First-principles data

We ran transition-state theory on HSE06-D3(BJ)//r²SCAN+rVV10 on the reaction O-AlEt2* + H2O → O-AlEt(OH)* + C2H6 (co-reactant's ligand exchange; following O-H* + AlEt3 → O-AlEt2* + C2H6; the grafted Al is bonded to one O and one OH of the surface) on amorphous InGaZnO4 surface bearing 6.9 OH groups per nm² (1.16 nm² surface cell) (remark: r2SCAN+rVV10 missed its lab check on barriers; one patch of a glass that a learned potential made; the reference surface relaxed to a lower form) and found that its log10 of the rate constant of crossing the barrier in s⁻¹ (from the adsorbed state, 300 °C) is 5.7 and its log10 of the rate constant of crossing the barrier in s⁻¹ (from the adsorbed state, 400 °C) is 6.7.

When the gas-phase dissociative electron attachment e⁻ + ZrF2(NMe2) → ZrF(NMe2) + F⁻ is calculated with ωB97M-V//ωB97X-D3(BJ) (remark: not checked against measurements; a ground state's spin is unsure), the thermochemical threshold energy at 0 K is 3.73 eV.

We ran r²SCAN-D4//ωB97X-D3(BJ) on the gas-phase dissociative ionization e⁻ + AlH(nBu) → AlH⁺ + nBu + 2 e⁻ (remark: not checked against measurements) and found that its thermochemical threshold energy at 0 K is 9.92 eV.

When an In atom (bonded to 5 O; 3.75 Å from the defect) at an O vacancy (charge 0; the missing O was bonded to 2 In and 2 Ga; nearest metals Ga at 1.5 Å, Ga at 1.9 Å, In at 2.4 Å, In at 2.5 Å and Zn at 3.5 Å) in amorphous InGaZnO_x (In/Ga/Zn molar ratio 4/2/3) is calculated with HSE06 on r²SCAN geometries (remark: such values missed their lab check, which had only other elements; a learned potential made the glass; it may ionize in a larger cell), the quadrupole coupling C_Q of ¹¹⁵In is -175 MHz.